{"compound": "ordered Cd0.6Zn0.4S", "space_group": "I-4m2, No. 119", "method": "MACE-MPA-0 (machine-learned potential)", "formation energy per atom [eV/atom]": -0.70}
{"compound": "MoO2", "space_group": "Fm-3m, No. 225", "method": "BLYP", "remark": "doubtful: it includes the strain energy of another functional's geometry", "formation energy per atom [eV/atom]": -1.82, "measured": "MoO2 (P21/c): formation enthalpy = -588.9 kJ/mol (298 K)"}
{"compound": "AgRu", "space_group": "Pm-3m, No. 221", "method": "HSE06", "mean density of states in a window of roughly ±0.2 eV centred on E_F [states/eV per atom]": 0.789, "mean Fermi velocity ⟨v_F⟩ [10⁵ m/s]": 6.668}
{"compound": "Sn2HfSSe5", "space_group": "P3m1, No. 156", "method": "PET-OMat-S+D3(BJ) (machine-learned potential)", "elastic stiffness c44 [GPa]": 8.08, "ν_VRH": 0.265}
{"compound": "Fe6BSi2", "space_group": "P-62m", "method": "HSEsol", "mean density of states in a window of roughly ±0.2 eV centred on E_F [states/eV per atom]": 0.299, "spin polarisation of the electronic states near the Fermi level [%]": -57.94, "largest local spin magnetic moment μ_spin [Bohr magnetons]": 2.686}
{"compound": "Zn3Pt2Nd", "space_group": "P6/mmm, No. 191", "method": "rMS-RPBEl", "magnetic moment [μB per atom]": 0.58}
{"compound": "TiGeSe", "space_group": "P4/nmm, No. 129", "method": "BEEF-vdW", "mean atomic volume [Å³/atom]": 17.5}
{"compound": "NbZr5Si4", "space_group": "P4/m, No. 83", "method": "mBEEF", "reflectivity at 589 nm [%]": 49.91, "real part of the complex refractive index at 589 nm": 3.236, "k (589 nm)": 2.810, "real part of the complex refractive index at 193 nm": 2.164, "k (193 nm)": 2.471}
{"compound": "FeSn4", "space_group": "P4/mcc", "system": "+1.5% biaxial strain in the (001) plane", "method": "PBEsol", "lattice strain perpendicular to the (001) planes [%]": -1.358}
{"compound": "BiLaZn2O6", "space_group": "R-3, No. 148", "method": "PBEsol", "remark": "doubtful", "hole effective mass m_h* harmonically averaged over directions [m_e]": 1.466}
{"compound": "MnTiSb2", "space_group": "P-3m1", "system": "on the lattice of MnHfSb2", "method": "HSE06", "magnetic moment [μB per atom]": 1.24}
{"compound": "Fe2UGe2", "space_group": "I4/mmm, No. 139", "system": "+1% uniaxial strain along [001]", "method": "TM", "magnetic moment [μB per atom]": 0.00}
{"compound": "Ir3MnNb2", "space_group": "Cmmm, No. 65", "system": "spins 120° spiral", "method": "r2SCAN", "mean density of states in a window of roughly ±0.4 eV centred on E_F [states/eV per atom]": 0.689, "largest local spin magnetic moment μ_spin [Bohr magnetons]": 3.299}
{"compound": "MnFe6Ge", "space_group": "P4/mmm, No. 123", "method": "PET-OMat-S (machine-learned potential)", "remark": "without LO-TO splitting", "top zone-centre optical mode [cm⁻¹]": 305}
{"compound": "CdAg2GeS3Se", "space_group": "Cm, No. 8", "method": "MACE-MPA-0 (machine-learned potential)", "mean atomic volume [Å³/atom]": 24.6}
{"compound": "InAu4Ba2Si3", "space_group": "P-4m2, No. 115", "method": "HSE06", "calculated electronic band gap [eV]": 0.00}
{"compound": "Zn3Hg2MgTe6", "space_group": "Pmm2, No. 25", "method": "HLE17", "electron effective mass m* [m_e]": 0.10}
{"compound": "TiLi2Br6", "space_group": "P-31m, No. 162", "method": "r²SCAN+D3(BJ)", "formation energy per atom [eV/atom]": -1.73}
{"compound": "Mg2Pb3S3Se2", "space_group": "Imm2", "system": "-1% biaxial strain in the (001) plane", "method": "PBEsol", "mean atomic volume [Å³/atom]": 23.4}
{"compound": "GaMnZr2Hf3Sb2", "space_group": "Amm2, No. 38", "system": "spins alternating (100) planes", "method": "MS1", "remark": "doubtful: it includes the strain energy of another functional's geometry", "energy difference ΔE with respect to the ferromagnetically initialised state [meV per Mn atom]": 115.7}
{"compound": "monoclinic Cu2SiS3", "space_group": "Cc", "method": "r2SCAN", "electron effective mass m* [m_e]": 0.28}
{"compound": "Pt3NiZr4Ge4", "space_group": "Pm, No. 6", "method": "r2SCAN", "a-axis length [Å]": 6.667, "lattice constant b [Å]": 3.956, "lattice parameter c [Å]": 7.622, "density [g/cm³]": 10.73, "average nearest-neighbour interatomic distance [Å]": 2.585, "β (conventional cell) [deg]": 90.27}
{"compound": "PdAl2", "space_group": "Fm-3m", "method": "r2SCAN", "mean atomic volume [Å³/atom]": 17.1}
{"compound": "Al3NiPt2Zr2Hf", "space_group": "Amm2, No. 38", "method": "OFR2", "mean density of states in a window of roughly ±0.4 eV centred on E_F [states/eV per atom]": 0.408}